Compound & Symmetry & System & Method & Remark & Result \\
\hline
Tl$_2$O$_2$ClBr & #25 & atomically thin sheet, 1 layer & SevenNet-0+D3(BJ) (machine-learned potential) & - & cleaving energy 0.22 J m-2 \\
Mg$_2$CdSc$_6$In$_3$ & #12 & - & DFT-r2SCAN & - & mass per unit volume 4.807 g/cm3; average nearest-neighbor distance ⟨d$_{NN}$⟩ 3.104 Å; length of lattice vector a 10.67 Å; b-axis lattice constant 6.490 Å; c-axis lattice parameter 7.760 Å; lattice angle β of the conventional cell 94.53 deg \\
BaSi$_6$ & #63 & B$_\text{i}^{0}$ center, 28-atom cell, Si-rich & PET-OMat-S (machine-learned potential) & - & defect formation energy 1.57 eV \\
Al$_2$PAs & #1 & H$_\text{i}^{0}$ center, 32-atom cell & AM05 & doubtful: the moment doesn't fit the electron count, so bands are partly filled on this k-mesh & total spin moment m$_s$ of the cell 0.721 μ_B; maximum atom-resolved spin moment 0.220 μ_B \\
SnGe$_3$S$_4$Se$_4$ & #16 & - & mBJ & - & average electron effective mass 0.65 mₑ \\
CaFe$_2$SiP & #107 & - & PET-OMat-S (machine-learned potential) & - & volume 14.7 Å³/atom \\
ScZr$_8$ & #139 & - & MACE-MPA-0 (machine-learned potential) & - & formation energy per atom 0.03 eV atom⁻¹ \\
Pt7Ag5 & Cm & Fe substituting for Pt (site 5 of 7), 1 in 21 & DFT-PBEsol & - & electronic density of states near the Fermi level (within about 0.4 eV) 0.814 states/eV per atom; spin polarization near E$_F$ -4.98 %; maximum atom-resolved spin moment 3.238 μ_B \\
HfPd$_5$In$_4$(101) slab & #123 & 9.7 Å film & DFT-HSE06 & doubtful: it includes the strain energy of another functional's geometry & surface formation energy 1.42 J m-2 \\
ScNi5 & P6/mmm & - & vdW-DF-cx & doubtful: it includes the strain energy of another functional's geometry & formation energy per atom -0.26 eV atom⁻¹ \\
GaAl$_3$As$_2$Sb$_2$(11$\bar{2}$0) slab & #156 & 4.2 Å film & DFT-r2SCAN & - & electron affinity χ 3.73 eV \\
ZrTa$_2$WC$_4$(11$\bar{2}$0) slab & #160 & 4.7 Å film & optB88-vdW & - & electronic density of states near the Fermi level (within about 0.2 eV) 0.541 states/eV per atom \\